Computed values

| compound | symmetry | case | method | result |
|---|---|---|---|---|
| orthorhombic cadmium zinc sulfide CdZn3S4 | Amm2 | -1.6% (001) biaxial strain | DFT (r2SCAN) | d_max from Cd to its first coordination shell 2.488 Å; (001) out-of-plane strain 1.995 % |
| monoclinic Ca2Cd3Se4Te | Cm | +1.5% [100] uniaxial strain | hybrid DFT (HSE06) | d_max from Cd to its first coordination shell 3.067 Å; mean lateral strain ε_lat -0.413 % |
| orthorhombic MgCdInBi intermetallic | Pmmm | -2.4% [001] uniaxial strain | DFT (r2SCAN) | d_max from Cd to its first coordination shell 3.419 Å |
| monoclinic Zn2CdHgS3Se | Pm | -1.2% (001) biaxial strain | hybrid DFT (HSE06) | d_max from Cd to its first coordination shell 2.564 Å; (001) out-of-plane strain 1.137 % |
| MgCd5S6 | Cm | -3.6% biaxial strain in the (010) plane | DFT (r2SCAN) | d_max from Cd to its first coordination shell 2.533 Å; (010) out-of-plane strain 3.879 % |
| monoclinic CdZn2SSe2 | Cm | +2% [100] uniaxial strain | DFT (r2SCAN) | d_max from Cd to its first coordination shell 2.664 Å; mean lateral strain ε_lat -0.552 % |
| monoclinic MgHgZnCdTe4 | Cm | -3% (010) biaxial strain | hybrid DFT (HSE06) | d_max from Cd to its first coordination shell 2.804 Å; (010) out-of-plane strain 3.094 % |
| Cu2CdSiSSe3 | Cm | -1.6% uniaxial strain along [100] | hybrid DFT (HSE06) | d_max from Cd to its first coordination shell 2.651 Å; mean lateral strain ε_lat 0.513 % |
| monoclinic cesium calcium cadmium sulfide Cs2CaCd2S4 | C2/m | -2.4% [100] uniaxial strain | DFT (r2SCAN) | d_max from Cd to its first coordination shell 2.651 Å; mean lateral strain ε_lat 0.538 % |
| orthorhombic lead cadmium telluride Pb3CdTe4 | Pmmm | -1% (001) biaxial strain | DFT (r2SCAN) | d_max from Cd to its first coordination shell 3.206 Å; (001) out-of-plane strain 0.694 % |
| MgCd2Se3 | Cmc21 | - | hybrid DFT (HSE06) | d_max from Cd to its first coordination shell 2.665 Å |
| Cd2Hg3STe4 | Cm | -1.6% uniaxial strain along [010] | DFT (r2SCAN) | d_max from Cd to its first coordination shell 2.859 Å; mean lateral strain ε_lat 0.543 % |
| orthorhombic CdZn3SeTe3 | Amm2 | - | DFT (r2SCAN) | d_max from Cd to its first coordination shell 2.809 Å |
| Cd2MnI5Cl | Cm | -3% uniaxial strain along [100] | r2SCAN+rVV10 | d_max from Cd to its first coordination shell 3.033 Å; mean lateral strain ε_lat 0.931 % |
| orthorhombic MgCd2S2Se | Imm2 | 2 GPa | hybrid DFT (HSE06) | d_max from Cd to its first coordination shell 2.611 Å; dilatation ΔV/V -3.285 % |
| orthorhombic magnesium cadmium zinc sulfide MgCd2Zn2S5 | Imm2 | -0.5% (001) biaxial strain | hybrid DFT (HSE06) | d_max from Cd to its first coordination shell 2.530 Å; (001) out-of-plane strain 0.638 % |
| monoclinic lead cadmium sulfide PbCd3S4 | Cm | +1% (100) biaxial strain | hybrid DFT (HSE06) | d_max from Cd to its first coordination shell 2.683 Å; (100) out-of-plane strain -0.419 % |
| orthorhombic strontium cadmium copper oxide SrCdCu4O6 | Pmm2 | +3.6% (001) biaxial strain | DFT (r2SCAN) | d_max from Cd to its first coordination shell 2.522 Å; (001) out-of-plane strain -3.746 % |
| orthorhombic strontium cadmium oxide Sr2CdO3 | Imm2 | +2.4% (001) biaxial strain | DFT (PBEsol) | d_max from Cd to its first coordination shell 2.536 Å; (001) out-of-plane strain -1.675 % |
| orthorhombic CdHg4Se3Te2 | Imm2 | +1.6% (001) biaxial strain | DFT (r2SCAN) | d_max from Cd to its first coordination shell 2.824 Å; (001) out-of-plane strain -2.473 % |
| Cs2CaCd2Se4 | C2/m | -1% biaxial strain in the (010) plane | DFT (r2SCAN) | d_max from Cd to its first coordination shell 2.771 Å; (010) out-of-plane strain 0.633 % |
| monoclinic CdZn3Se2Te2 | Cm | +2.4% (001) biaxial strain | hybrid DFT (HSE06) | d_max from Cd to its first coordination shell 2.833 Å; (001) out-of-plane strain -2.379 % |
| orthorhombic CdZn2S2Se | C222 | +0.5% (001) biaxial strain | hybrid DFT (HSE06) | d_max from Cd to its first coordination shell 2.576 Å; (001) out-of-plane strain -0.418 % |
| orthorhombic CdP2 | - | -1.5% [010] uniaxial strain | DFT (r2SCAN) | d_max from Cd to its first coordination shell 2.605 Å; mean lateral strain ε_lat 0.493 % |